{"compound": "intermetallic MnFeAu4Zn2", "space_group": "P4/mmm", "method": "BEEF-vdW", "calculated band gap [eV]": 0.00}
{"compound": "Ge2C", "space_group": "I41/amd", "system": "(110) facet, 3.7-Å-thick slab", "method": "HSE06", "work function [eV]": 4.87}
{"compound": "erbium titanium germanide ErTiGe", "space_group": "P4/nmm", "system": "(100) facet, 4.0-Å-thick slab", "method": "PBEsol", "magnetic moment [μB per atom]": 1.17}
{"compound": "tantalum iron phosphide TaFeP", "space_group": "Pnma", "method": "rSCAN", "remark": "doubtful: it includes the strain energy of another functional's geometry", "formation energy [eV per atom]": -0.75}